[PBEsol] spinel dimagnesium silicate, lutetium incorporated on the magnesium sublattice, 1-in-8 replacement (remark: doubtful): net spin moment of the cell = 0.375 μB
[PET-OMat-S (machine-learned potential)] Ge4S2SeTe in R3m, (11-20) surface, 5.9 Å film: surface energy = 0.31 J/m²
[HSE06] Cd₃Hg₂Mg₂S₈Zn in No. 6: energy of mixing from MgHgZn2S4 and MgHgCd2S4 in the R3m structure = 2.007 meV/atom
[r2SCAN] Ni₈Ta in No. 139: density of states within about 0.4 eV of the Fermi level = 0.920 states/eV per atom, spin polarisation near the Fermi level = -52.07 %, largest spin moment on one atom = 0.429 μB
[HSE06] beta-MoGe2 in I4/mmm, As substituting for Ge, 1 in 18: density of states within about 0.4 eV of the Fermi level = 0.156 states/eV per atom
[PET-OMAD-S (machine-learned potential)] Ga₈TaTe₇ in No. 164, distant dopant pair (remark: doubtful: it includes the strain energy of another functional's geometry): interaction energy of the pair (negative for attraction) = -3.173 eV
[rev-vdW-DF2] wurtz-stannite Ag₂CdS₄Si, lead incorporated on the silver sublattice, 1-in-8 replacement (remark: doubtful: it includes the strain energy of another functional's geometry): substitution energy = 0.99 eV
[PBEsol] BiInNi₃(112̄0) slab in No. 187, 8.5 Å thick film: density of states within about 0.2 eV of the Fermi level = 0.701 states/eV per atom